First-principles data

hybrid DFT (HSE06) gives HfZr7C4N (space group R3m, #160) an enthalpy of formation of -1.02 eV/atom.
DFT (PBEsol) predicts that Zr4AsS5 (space group C2/m) has an enthalpy of formation of -1.54 eV/atom.
DFT (PBEsol) gives CoNi2Al2 (space group I4/mmm, #139) an enthalpy of formation of -0.52 eV/atom.
hybrid DFT (HSE06) gives beta-NaGaO2 an enthalpy of formation of -1.94 eV/atom.
PET-OMat-S (machine-learned potential) predicts that HfZr2Fe4Co5 (space group P1, #1) has an enthalpy of formation of -0.25 eV/atom.
SOGGA predicts that Y5InAl4 (space group P4/mmm) (remark: doubtful: it includes the strain energy of another functional's geometry) has an enthalpy of formation of -0.45 eV/atom.
DFT (PBEsol) gives Mg3PdIn (space group C2/m, #12) an enthalpy of formation of -0.35 eV/atom.
BEEF-vdW predicts that a two-dimensional crystal of NbV3Te8 (space group R-3m, #166) (1L) (remark: doubtful: it includes the strain energy of another functional's geometry) has an enthalpy of formation of -0.25 eV/atom.
hybrid DFT (HSE06) predicts that CsAuZnTe2 (space group Cmme) has an enthalpy of formation of -0.72 eV/atom.
PET-OMat-S+D3(BJ) (machine-learned potential) predicts that VSe2N3Cl2 (space group P-1, #2) has an enthalpy of formation of -0.18 eV/atom.
DFT (PBEsol) predicts that Ce4Cu3PtIn2 (space group Amm2, #38) has an enthalpy of formation of -0.39 eV/atom.
DFT (r2SCAN) predicts that Hg2Mg3Se3Te2 (space group Cm, #8) has an enthalpy of formation of -0.85 eV/atom.
DFT (LDA) gives BaSO4 (space group Pnma, #62) (remark: doubtful: it includes the strain energy of another functional's geometry) an enthalpy of formation of -2.64 eV/atom. As measured, it has a formation enthalpy of -1473.2 kJ/mol (298 K).
r2SCAN+D3(BJ) predicts that a sheet of AlB7N4P4 (space group Cm) (1 layer) has an enthalpy of formation of -0.38 eV/atom.
r2SCAN+D3(BJ)-ATM gives Sc2Zn2O5 (space group P-3m1, #164) an enthalpy of formation of -2.72 eV/atom.
MACE-MPA-0 (machine-learned potential) predicts that Ti6VRh5 (space group Cmmm) has an enthalpy of formation of -0.68 eV/atom.